We ran ωB97M(2)//PBE0-D3(BJ) on gaseous Fe(tfac)2 (tfac: trifluoroacetylacetonato) and found that its energy of the triplet relative to the quintet is 34.3 kJ/mol.

When gaseous Fe(mmp)2 (mmp: 1-methoxy-2-methyl-2-propoxo) is calculated with r2SCAN-D4//PBE0-D3(BJ), the energy of the triplet relative to the quintet is 33.0 kJ/mol.

We ran ωB97M(2)//PBE0-D3(BJ) on gaseous Co(mmp)3 (mmp: 1-methoxy-2-methyl-2-propoxo) (remark: a ground state's spin is unsure) and found that its energy of the triplet relative to the quintet is -17.6 kJ/mol and its energy of the broken-symmetry singlet relative to the quintet is -20.9 kJ/mol.

When gaseous Fe(acnac)2 (acnac: 4-methylamino-3-penten-2-onato) is calculated with PBE0-D3(BJ), the energy of the triplet relative to the quintet is 57.0 kJ/mol.

We ran ωB97M-V//PBE0-D3(BJ) on gaseous Fe(iPr-amd)2 (iPr-amd: N,N'-diisopropylacetamidinato) and found that its energy of the triplet relative to the quintet is 45.3 kJ/mol.